Crystal & Symmetry & System & Functional & n(ω→0) from DMFT & experiment \\
\hline
Nb2V4O9 & P-1 & - & r2SCAN+DMFT at 600 K with no U on the anions, paramagnetic, at long wavelengths & 2.73 & - \\
NiO & Fm3̄m, No. 225 & double counting: following, bands: r2scan, kelvin: 600, wavelength: 633 & r2SCAN+DMFT at 600 K with no U on the anions, paramagnetic, at long wavelengths & 1.98 & NiO (Fm-3m): refractive index 2.37 (at 670.8 nm) \\